- Fe2Ni15Y2 (R-3m): r2SCAN maximum local magnetic moment 2.99 Bohr magnetons, magnetic polarization J 0.66 T, Fermi-level spin polarization magnitude 68 %, energy change from FM to the most stable non-FM ordering 18 meV per magnetic atom
- PbSn(BO3)2 (R-3): r2SCAN, without spin-orbit coupling, over all directions average electron effective mass 0.54 m_0
- GaLa2Zn7 (P4mm): r2SCAN volume per atom 19 A^3/atom
- Cl6SnTl2 (Fm-3m): DD-RSH-CAM theoretical fundamental gap at the DD-RSH-CAM level 5.21 eV